According to r²SCAN+rVV10, Hf2TeS3 in R-3m, No. 166 has a shear modulus of 30 GPa and a Young's modulus of 74 GPa.
At the r2SCAN level, a (001)-oriented surface of Ge30Sb7 in P2/m, No. 10 shows an adsorption energy of whole H2O in r2SCAN of -0.35 eV.
At the r²SCAN+rVV10 level, VMnSn2Sb2 in F222 shows a formation energy of -0.07 eV per atom.
At the r2SCAN level, a neutral Se vacancy in K3Sc3PoSe5 in Cm shows a change of the net moment by a vacancy of 0.00 μB.
According to r2SCAN, MgAl2C2 in P63mc has a formation energy of -0.20 eV per atom.
According to r2SCAN, Cs2AgVTeS3 in Cc, No. 9 has a net magnetic moment of 0.00 μB per atom.
At the HSE06 level, K2Pb2Te3 in C2/c shows a theoretical least direct gap of 1.17 eV and a theoretical band gap with spin-orbit coupling of 0.64 eV.
According to r2SCAN, Co6Pt18BP3 in P4/mmm, No. 123 has a bulk modulus of 231 GPa.
At the r2SCAN level, a neutral Fe vacancy in ScFePt2 in I4/mmm, No. 139 shows a change of the net moment by a vacancy of -2.63 μB.
At the r2SCAN level, Li2BaPt3 in P6/mmm, No. 191 shows a bulk modulus of 93 GPa.
At the revTPSS level, La2Ru3Al in R-3m, No. 166 shows a formation energy of -0.25 eV per atom.
At the a fit to the RPA's screening (on r²SCAN's bands) level, YBi3(AsO4)4 in P-4 shows an inverse range of the screening of 1.39 Å⁻¹.